DFT results

We ran PBEsol+DMFT on the (110) surface plane of Cu4Ni [I4/m, #87] (t_film = 4.0 Å) and found that its largest long-lived d-shell local moment in the paramagnetic state is 0.232 Bohr magnetons, its largest instantaneous d-electron local moment is 0.955 Bohr magnetons and its m*/m_band is 1.416.

When the V_O× defect in MnKCO3F [P-6c2, #188] (supercell size: 42 atoms) is calculated with PBEsol+U (remark: not the ground state), the cell spin magnetic moment is 30 Bohr magnetons and the maximum site-projected spin moment is 4.720 Bohr magnetons.

We ran PET-OMat-S (machine-learned potential) on CuPt5 [C2/m, #12] and found that its E_f is -0.07 eV per atom.

We ran rev-vdW-DF2 on the V_W× defect (next to 4 S and 2 Se) in W3TaS4Se4 [Imm2, #44] (24-atom supercell, referenced to the pure elements) (remark: doubtful: it includes the strain energy of another functional's geometry) and found that its formation enthalpy is 4.12 eV.

We ran r2SCAN+D3(BJ)-ATM+SOC on Sr4Cu4Sc3AlN4 [I4mm] (remark: doubtful: it includes the strain energy of another functional's geometry) and found that its ΔH_mix relative to SrCuAlN (P4/nmm) and SrCuScN (P4/nmm) is -3.119 meV/atom.

When the Bi_Sn defect (next to 1 Ge and 3 Sn) in Sn5Ge7 [P3, #143] (1 in every 15 substituted) is calculated with vdW-DF2, the D(E) averaged from about 0.4 eV below to about 0.4 eV above EF is 0.209 states/eV per atom.

We ran PET-OMAD-S+D3(BJ) (machine-learned potential) on MoW2Se2S2Te2 [Cm, #8] and found that its Hill-averaged shear modulus GH is 45.59 GPa, its Young's modulus (Voigt–Reuss–Hill average) is 113.5 GPa, its maximum zone-centre vibrational frequency of the computational cell is 401.9 cm^-1, its ΔH_mix relative to W2MoS4Te2 (Cm) and W2MoSe4Te2 (Cm) is 8.569 meV/atom and its Poisson's ratio νH in the Hill approximation is 0.245.

When Ga2STe2 [Cm] is calculated with r2SCANh, the theoretical band gap Eg is 2.40 eV.

When TiSb4 [Cmmm, #65] is calculated with rMS-RPBEl, the V/N is 26.6 A^3/atom.

When the (11-20) surface plane of ZnCo3 [R-3m, #166] (t_film = 7.5 Å) is calculated with DFT-HSE06, the work function φ is 4.16 eV.

We ran DFT-r2SCAN on Sb substituting for Ir (site 2 of 2) in FeIr3 [P4/mmm] (1 in 24) and found that its D(E) averaged from about 0.4 eV below to about 0.4 eV above EF is 0.879 states/eV per atom, its spin polarisation near the Fermi level is -2.15 % and its maximum site-projected spin moment is 3.290 Bohr magnetons.

We ran DFT-PBEsol on Mn3GeC [R-3m, #166] and found that its D(E) averaged from about 0.4 eV below to about 0.4 eV above EF is 0.738 states/eV per atom, its spin polarisation near the Fermi level is -26.71 % and its maximum site-projected spin moment is 0.892 Bohr magnetons.